Calculations on melt-quenched amorphous Y–Al–O (36 at.% Y, 4 at.% Al and 60 at.% O) with r²SCAN+rVV10 (remark: a learned potential made the glass) yield a dens. of 4.942 g/cc, an E of 115 GPa, a mean coordination of the cations of 5.89, an average bond distance of 2.248 Å and a formation energy per atom of -3.76 eV atom⁻¹.
Calculations on melt-quenched amorphous SbSeS (atomic ratio Sb:Se:S = 37:26:37) with r²SCAN+rVV10 (remark: a learned potential made the glass) yield a dens. of 4.534 g/cc, an E of 20.4 GPa, an average bond distance of 2.553 Å and a formation energy per atom of -0.172 eV atom⁻¹.
Calculations on amorphous Si81B19 oxynitride with 73% N with r²SCAN+rVV10 (remark: a learned potential made the glass) yield a dens. of 2.798 g/cc, an E of 200 GPa, a mean coordination of the cations of 3.83, an average bond distance of 1.676 Å and a formation energy per atom of -1.45 eV atom⁻¹.
Calculations on melt-quenched amorphous Sn–In–W–O (22.3 at.% Sn, 9.9 at.% In, 2.1 at.% W and 65.7 at.% O) with r²SCAN+rVV10 (remark: a learned potential made the glass) yield a dens. of 6.768 g/cc, an E of 113 GPa, a mean coordination of the cations of 5.79, an average bond distance of 2.079 Å and a formation energy per atom of -1.80 eV atom⁻¹.
With r2SCAN meta-GGA, we obtain for a-FeSiB (atomic ratio Fe:Si:B = 84:6:10) (remark: a learned potential made the glass) a dens. of 7.275 g/cc, a mean number of nearest neighbours of 12.3, an average bond distance of 2.524 Å and a formation energy per atom of 0.0327 eV atom⁻¹.
Calculations on melt-quenched amorphous Hf–Ti–Al–La–O (18 at.% Hf, 9.3 at.% Ti, 3.8 at.% Al, 3.5 at.% La and 65.5 at.% O) with r²SCAN+rVV10 (remark: a learned potential made the glass) yield a dens. of 7.019 g/cc, an E of 121 GPa, a mean coordination of the cations of 5.98, an average bond distance of 2.086 Å and a formation energy per atom of -3.58 eV atom⁻¹.
With r²SCAN+rVV10, we obtain for amorphous Si39Al28P28Ba5 oxide (remark: a learned potential made the glass) a dens. of 2.493 g/cc, an E of 60.4 GPa, a mean coordination of the cations of 4.24, an average bond distance of 1.750 Å and a formation energy per atom of -2.88 eV atom⁻¹.
Calculations on amorphous Fe64Si19Nb10B7 with r2SCAN meta-GGA (remark: a learned potential made the glass) yield a dens. of 7.051 g/cc, a mean number of nearest neighbours of 12.2, an average bond distance of 2.572 Å and a formation energy per atom of -0.0675 eV atom⁻¹.
With r2SCAN meta-GGA, we obtain for a-MgTiFeNi (atomic ratio Mg:Ti:Fe:Ni = 54:21:18:7) (remark: a learned potential made the glass) a dens. of 3.375 g/cc, a mean number of nearest neighbours of 12.2, an average bond distance of 2.941 Å and a formation energy per atom of 0.0806 eV atom⁻¹.
Calculations on melt-quenched amorphous Al–Si–O–N (25 at.% Al, 14.1 at.% Si, 51.1 at.% O and 9.7 at.% N) with r²SCAN+rVV10 (remark: a learned potential made the glass) yield a dens. of 2.940 g/cc, an E of 149 GPa, a mean coordination of the cations of 4.28, an average bond distance of 1.767 Å and a formation energy per atom of -2.76 eV atom⁻¹.
Calculations on a-NiCoSiB (atomic ratio Ni:Co:Si:B = 43:28:17:12) with r2SCAN meta-GGA (remark: a learned potential made the glass) yield a dens. of 7.770 g/cc, a mean number of nearest neighbours of 11.9, an average bond distance of 2.427 Å and a formation energy per atom of -0.174 eV atom⁻¹.
With r²SCAN+rVV10, we obtain for melt-quenched amorphous GeSbTeSe (atomic ratio Ge:Sb:Te:Se = 16:30:39:15) (remark: a learned potential made the glass) a dens. of 5.609 g/cc, an E of 23.9 GPa, a mean number of nearest neighbours of 2.85, an average bond distance of 2.774 Å and a formation energy per atom of -0.0255 eV atom⁻¹.
With r²SCAN+rVV10, we obtain for melt-quenched amorphous Al–Hf–O–N (38.4 at.% Al, 2.9 at.% Hf, 49.3 at.% O and 9.4 at.% N) (remark: a learned potential made the glass) a dens. of 3.791 g/cc, an E of 172 GPa, a mean coordination of the cations of 4.55, an average bond distance of 1.849 Å and a formation energy per atom of -2.92 eV atom⁻¹.
Calculations on melt-quenched amorphous Hf–Ta–Zr–O (20.4 at.% Hf, 8.3 at.% Ta, 3.2 at.% Zr and 68.1 at.% O) with r²SCAN+rVV10 (remark: a learned potential made the glass) yield a dens. of 8.657 g/cc, an E of 131 GPa, a mean coordination of the cations of 6.31, an average bond distance of 2.080 Å and a formation energy per atom of -3.51 eV atom⁻¹.
With r²SCAN+rVV10, we obtain for melt-quenched amorphous In–Ga–Sn–Al–O (14.8 at.% In, 9.9 at.% Ga, 9.9 at.% Sn, 3.4 at.% Al and 62 at.% O) (remark: a learned potential made the glass) a dens. of 6.215 g/cc, an E of 123 GPa, a mean coordination of the cations of 5.39, an average bond distance of 2.048 Å and a formation energy per atom of -1.94 eV atom⁻¹.
Calculations on melt-quenched amorphous Mg–Sn–Zn–Al–O (11.4 at.% Mg, 10.6 at.% Sn, 10.6 at.% Zn, 9.7 at.% Al and 57.7 at.% O) with r²SCAN+rVV10 (remark: a learned potential made the glass) yield a dens. of 4.828 g/cc, an E of 119 GPa, a mean coordination of the cations of 4.87, an average bond distance of 1.985 Å and a formation energy per atom of -2.33 eV atom⁻¹.
With r²SCAN+rVV10, we obtain for melt-quenched amorphous Zn–Sn–Ga–O (20.5 at.% Zn, 15.6 at.% Sn, 4.9 at.% Ga and 59 at.% O) (remark: a learned potential made the glass) a dens. of 6.101 g/cc, an E of 117 GPa, a mean coordination of the cations of 5.05, an average bond distance of 2.025 Å and a formation energy per atom of -1.72 eV atom⁻¹.
Calculations on amorphous Si57Ba33Al10 oxynitride with 16% N with r²SCAN+rVV10 (remark: a learned potential made the glass) yield a dens. of 3.745 g/cc, an E of 65.8 GPa, a mean coordination of the cations of 5.09, an average bond distance of 2.214 Å and a formation energy per atom of -2.82 eV atom⁻¹.
With r²SCAN+rVV10, we obtain for melt-quenched amorphous GeSe (atomic ratio Ge:Se = 5:95) (remark: a learned potential made the glass) a dens. of 4.189 g/cc, a mean number of nearest neighbours of 2.10 and a formation energy per atom of 0.0504 eV atom⁻¹.
Calculations on melt-quenched amorphous GeTeSe (atomic ratio Ge:Te:Se = 8:60:32) with r²SCAN+rVV10 (remark: a learned potential made the glass) yield a dens. of 5.206 g/cc, an E of 17.4 GPa, a mean number of nearest neighbours of 2.30, an average bond distance of 2.644 Å and a formation energy per atom of 0.0430 eV atom⁻¹.
With r²SCAN+rVV10, we obtain for melt-quenched amorphous GeAsSbTe (atomic ratio Ge:As:Sb:Te = 30:12:13:45) (remark: a learned potential made the glass) a dens. of 5.514 g/cc, an E of 26.8 GPa, a mean number of nearest neighbours of 2.89, an average bond distance of 2.691 Å and a formation energy per atom of 0.0602 eV atom⁻¹.
Calculations on melt-quenched amorphous SbSeS (atomic ratio Sb:Se:S = 40:28:32) with r²SCAN+rVV10 (remark: a learned potential made the glass) yield a dens. of 4.621 g/cc, an E of 19.2 GPa, a mean number of nearest neighbours of 2.48, an average bond distance of 2.560 Å and a formation energy per atom of -0.210 eV atom⁻¹.
With r²SCAN+rVV10, we obtain for melt-quenched amorphous AsSbSeS (atomic ratio As:Sb:Se:S = 17:50:24:9) (remark: a learned potential made the glass) a dens. of 5.389 g/cc, an E of 24.8 GPa, a mean number of nearest neighbours of 2.79, an average bond distance of 2.690 Å and a formation energy per atom of -0.0334 eV atom⁻¹.
Calculations on melt-quenched amorphous TaN (atomic ratio Ta:N = 67:33) with r2SCAN meta-GGA (remark: a learned potential made the glass) yield a dens. of 14.62 g/cc, a mean number of nearest neighbours of 10.3, an average bond distance of 2.729 Å and a formation energy per atom of -0.609 eV atom⁻¹.
Calculations on melt-quenched amorphous Si–Zr–O–N (35.7 at.% Si, 2.7 at.% Zr, 31.4 at.% O and 30.2 at.% N) with r²SCAN+rVV10 (remark: a learned potential made the glass) yield a dens. of 2.979 g/cc, an E of 158 GPa, a mean coordination of the cations of 4.09, an average bond distance of 1.730 Å and a formation energy per atom of -1.97 eV atom⁻¹.
With r²SCAN+rVV10, we obtain for melt-quenched amorphous Al–Si–B–Ba–O (12.5 at.% Al, 11.7 at.% Si, 8.6 at.% B, 6.2 at.% Ba and 61.1 at.% O) (remark: a learned potential made the glass) a dens. of 3.032 g/cc, an E of 56.5 GPa, a mean coordination of the cations of 4.44, an average bond distance of 1.968 Å and a formation energy per atom of -3.05 eV atom⁻¹.
With r2SCAN meta-GGA, we obtain for melt-quenched amorphous CoSiB (atomic ratio Co:Si:B = 59:14:27) (remark: a learned potential made the glass) a dens. of 7.402 g/cc, a mean number of nearest neighbours of 11.5, an average bond distance of 2.350 Å and a formation energy per atom of -0.101 eV atom⁻¹.
With r²SCAN+rVV10, we obtain for melt-quenched amorphous In–Sn–O (37.2 at.% In, 2.4 at.% Sn and 60.5 at.% O) (remark: a learned potential made the glass) a dens. of 6.900 g/cc, an E of 116 GPa, a mean coordination of the cations of 5.67, an average bond distance of 2.160 Å and a formation energy per atom of -1.78 eV atom⁻¹.
Calculations on melt-quenched amorphous Si–B–O (29.9 at.% Si, 4.1 at.% B and 66 at.% O) with r²SCAN+rVV10 (remark: a learned potential made the glass) yield a dens. of 2.106 g/cc, an E of 58.6 GPa, a mean coordination of the cations of 3.88, an average bond distance of 1.598 Å and a formation energy per atom of -2.91 eV atom⁻¹.
With r²SCAN+rVV10, we obtain for melt-quenched amorphous Si–Al–O (31.1 at.% Si, 2.7 at.% Al and 66.2 at.% O) (remark: a learned potential made the glass) a dens. of 2.214 g/cc, an E of 72.2 GPa, a mean coordination of the cations of 4.00, an average bond distance of 1.629 Å and a formation energy per atom of -2.98 eV atom⁻¹.
With r2SCAN meta-GGA, we obtain for amorphous Fe67Y21Co12 (remark: a learned potential made the glass) a dens. of 6.566 g/cc, a mean number of nearest neighbours of 12.1, an average bond distance of 2.778 Å and a formation energy per atom of 0.0865 eV atom⁻¹.
Calculations on amorphous Si66Al22B12 oxynitride with 42% N with r²SCAN+rVV10 (remark: a learned potential made the glass) yield a dens. of 2.616 g/cc, an E of 131 GPa, a mean coordination of the cations of 3.90, an average bond distance of 1.691 Å and a formation energy per atom of -2.08 eV atom⁻¹.